Calculations on Ti2RuSi in Pmmn, orthorhombic with r²SCAN yield an average volume per atom of 15.0 Å^3/atom.
Calculations on silicon monoselenide in P4_2/ncm, tetragonal with r2SCAN+rVV10 yield a net magnetic moment μ of 0.00 Bohr magnetons per atom.
Calculations on ZrTi2Nb in F-43m, cubic with r²SCAN yield a net magnetic moment μ of 0.35 Bohr magnetons per atom.
Calculations on carbon dioxide in P4_2/mnm, tetragonal with r2SCAN+rVV10 yield a K0 of 11 GPa. In the lab, CO2 (Pa-3) shows a bulk modulus of 6.35 GPa (150 K, adiabatic).
Calculations on Fe6CoPt in R-3m, rhombohedral with r²SCAN yield a net magnetic moment μ of 2.40 Bohr magnetons per atom.
Calculations on GaSiP in Imm2, orthorhombic (no spin) with r²SCAN yield an average volume per atom of 20.2 Å^3/atom.
With r2SCAN+U, we obtain for Ti3Ru2Ir3Si2O20 in Cmm2, orthorhombic (remark: the magnetic order is undecided) a largest local moment of 0.89 Bohr magnetons, a saturation magnetic polarisation Js of 0.06 T, an abs(P(EF)) of 24 % and an energy gain of the FM state over the most stable alternative spin configuration of -5 meV per magnetic atom.
With r²SCAN, we obtain for the (2 2 1) surface of LiMn2Zn in F-43m, cubic an E_surf of 1.28 J/m².